[r2SCAN+rVV10] (101) face of alpha-cristobalite SiO₂ carrying 4.9 hydroxyls per square nanometre as single silanols, V atom (in C6H18N3V; bonded to 3 N, and to O of the surface) of the adsorbed product of the step O-H* + V(NMe2)4 → O-V(NMe2)3* + HNMe2, surface coverage 0.61 nm⁻² (remark: the product may have lower forms): shortest bond length V-N = 1.84 Å, longest bond length V-N = 1.90 Å, bond length V-O (to the surface) = 1.83 Å, height above the adsorbate-free surface's top heavy atom = 1.5 Å